Simulation summary

Zn₂PBr, nanosheet, +1.5% uniaxial strain along a shortest lattice vector, other dimensions held by PBEsol -> ΔE vs. the undeformed cell 1.411 meV atom⁻¹, in-plane uniaxial stress (+ tensile, − compressive) 1.002 N/m
In₆AlP₇ in I4̄m2, tetragonal, +4.5% biaxial strain in the (001) plane by MACE-MPA-0 (machine-learned potential) -> ΔE vs. the undeformed cell 24.79 meV atom⁻¹, average in-plane stress (σ_xx + σ_yy)/2 (tensile > 0) 3.330 GPa
Hg₂AsF in P6̄m2, hexagonal, -0.75% biaxial strain in the (0001) plane by PET-OMat-S (machine-learned potential) -> ΔE vs. the undeformed cell 0.870 meV atom⁻¹, average in-plane stress (σ_xx + σ_yy)/2 (tensile > 0) -0.805 GPa
Pb₂SnSeTe₂ in Cm, monoclinic, -2.25% biaxial strain in the (100) plane by MACE-MPA-0 (machine-learned potential) -> ΔE vs. the undeformed cell 5.120 meV atom⁻¹, average in-plane stress (σ_xx + σ_yy)/2 (tensile > 0) -1.113 GPa